{"formula": "hydroxyl-covered monoclinic ZrO2(-111) with a bridging OH density of 4.5 × 10¹⁴ cm⁻²", "case": "surface O atom (bonded to 3 Zr, and to Ru of the adsorbate; 1.0 Å below the adsorbate-free surface's top heavy atom) beside intact adsorbed RuO4, adsorption density 0.75 nm⁻²", "xc": "r²SCAN+rVV10", "remark": "a bond of the surface opens", "shortest bond length O-Zr [Å]": 2.23, "longest bond length O-Zr [Å]": 2.36, "bond length O-Ru (to the adsorbate) [Å]": 2.12}